Formula & Space group & Case & Functional & Remark & Result \\
\hline
InAlN2 & P3m1 & -0.5% biaxial strain in the (0001) plane & PET-OMAD-S (machine-learned potential) & - & E_strain 0.593 meV per atom; avg. in-plane stress (+ = tension) -1.523 GPa \\
CdGa₄O₈Zn & C2/m, No. 12 & -0.5% biaxial strain in the (001) plane & GFN1-xTB (tight binding) & - & E_strain 0.305 meV per atom; avg. in-plane stress (+ = tension) -0.867 GPa \\
ilmenite NiO₃Ti & - & -1.2% uniaxial strain along [1-100] & PET-OMat-S (machine-learned potential) & - & E_strain 1.114 meV per atom; uniaxial stress (tension positive) -2.792 GPa \\
alpha-Ga₂O₃ & R-3c, No. 167 & +0.8% biaxial strain in the (0001) plane & GFN1-xTB (tight binding) & - & E_strain 1.204 meV per atom; avg. in-plane stress (+ = tension) 2.293 GPa \\
cubic BaO₃Zr & - & +1.5% shear strain between [001] and [110] & DFT (PBEsol) & - & E_strain 0.886 meV per atom; tangential stress 1.297 GPa \\
ordered In₀.₅Ga₀.₅Se & - & nanosheet, +1.6% uniaxial strain along a shortest lattice vector & PET-MAD-S 1.6 (machine-learned potential) & - & E_strain 1.527 meV per atom; uniaxial membrane stress (negative in compression) 0.914 N/m \\
CsI₆RbSn & F-43m, No. 216 & -1.5% biaxial strain in the (111) plane & PET-OMat-S (machine-learned potential) & - & E_strain 1.224 meV per atom; avg. in-plane stress (+ = tension) -0.269 GPa \\
ordered Ga₀.₅Al₀.₅N & R-3m, No. 166 & -2% biaxial strain in the (0001) plane & DFT (LDA) & - & E_strain 16.67 meV per atom; avg. in-plane stress (+ = tension) -15.16 GPa \\
GeN₄SiSn & Pm, No. 6 & +5.4% shear strain between [010] and [001] & DFT (PBE) & - & E_strain 5.618 meV per atom; tangential stress 2.508 GPa \\
CSi₃ & P3m1, No. 156 & +2.4% uniaxial strain along [0001] & Tersoff (force field) & - & E_strain 7.055 meV per atom; uniaxial stress (tension positive) 6.487 GPa \\
Hf2TiNb4N7 & Imm2 & +1.12% shear strain between [100] and [001] & PET-MAD-S 1.6 (machine-learned potential) & - & E_strain 0.839 meV per atom; tangential stress 2.190 GPa \\
rutile O₂Ti & P4₂/mnm, No. 136 & +1.5% shear strain between [100] and [001] & PET-OMAD-S (machine-learned potential) & - & E_strain 0.835 meV per atom; tangential stress 1.739 GPa \\
AgIn & P4/mmm, No. 123 & +1% biaxial strain in the (100) plane & PET-OMat-S (machine-learned potential) & - & E_strain 0.438 meV per atom; avg. in-plane stress (+ = tension) 0.324 GPa \\
MgZn3O4 & Pm & +4.5% shear strain between [100] and [001] & rigid-ion Morse (force field) & - & E_strain 3.105 meV per atom; tangential stress 1.889 GPa \\
AsGaInN & R3m, No. 160 & +2.4% biaxial strain in the (0001) plane, other dimensions held & PET-MAD-S 1.6 (machine-learned potential) & - & E_strain 9.329 meV per atom; avg. in-plane stress (+ = tension) 3.169 GPa \\
Hg4ZnTe5 & I-4m2 & +2.25% biaxial strain in the (110) plane & DFT (PBE) & - & E_strain 3.921 meV per atom; avg. in-plane stress (+ = tension) 0.800 GPa \\
Ag₆Mo & Fm-3m, No. 225 & -1.5% uniaxial strain along [111] & MACE-MPA-0 (machine-learned potential) & - & E_strain 1.533 meV per atom; uniaxial stress (tension positive) -1.669 GPa \\
CNZr₃ & R-3, No. 148 & -1.6% uniaxial strain along [0001] & PET-MAD-S 1.6 (machine-learned potential) & - & E_strain 3.201 meV per atom; uniaxial stress (tension positive) -4.248 GPa \\
AlAsInSb & R3m, No. 160 & -0.5% uniaxial strain along [0001] & DFT (r2SCAN) & - & E_strain 0.215 meV per atom; uniaxial stress (tension positive) -0.487 GPa \\
double perovskite Ba₂CaO₆Os & - & -1% biaxial strain in the (111) plane & PET-OMat-S (machine-learned potential) & not the ground state & E_strain 1.852 meV per atom; avg. in-plane stress (+ = tension) -1.960 GPa \\
ordered ZnSe₀.₅Te₀.₅ & P-4m2, No. 115 & +0.5% biaxial strain in the (100) plane & RPBE & - & E_strain 0.227 meV per atom; avg. in-plane stress (+ = tension) 0.445 GPa \\
CoCuNi & Imm2, No. 44 & +2.4% shear strain between [010] and [100] & SevenNet-l3i5 (machine-learned potential) & - & E_strain 2.708 meV per atom; tangential stress 3.311 GPa \\
ordered CdS₀.₅Se₀.₅ & P-4m2, No. 115 & -1.5% biaxial strain in the (001) plane & DFT (PBEsol) & - & E_strain 1.976 meV per atom; avg. in-plane stress (+ = tension) -0.724 GPa \\
MnFeCo2Ni4 & C2/m & -3.6% uniaxial strain along [001] & MEAM (force field) & - & E_strain 11.33 meV per atom; uniaxial stress (tension positive) -9.477 GPa \\